DFT results

* HfPbF6 (#67): DFT (r2SCAN) formation energy -3.54 eV/atom
* BeAcGe (#187): DFT (r2SCAN) formation energy -0.59 eV/atom
* CdBr2 (#122): r²SCAN+rVV10 formation energy -0.96 eV/atom [experiment: CdBr2 (R-3m): formation enthalpy = -75.8 kcal/mol (298 K)]
* LaLi3I6 (#12): r²SCAN+rVV10 formation energy -1.49 eV/atom
* fluorite-type In2Au: r²SCAN+rVV10 formation energy -0.29 eV/atom [experiment: formation enthalpy = -18 kcal/mol (298.15 K)]
* Heusler AlCu2Sc: DFT (PBE) formation energy -0.42 eV/atom
* anti-Ruddlesden-Popper Na4OI2: r²SCAN+rVV10 formation energy -1.46 eV/atom
* Rh2ULi2 (#139): DFT (r2SCAN) formation energy -0.37 eV/atom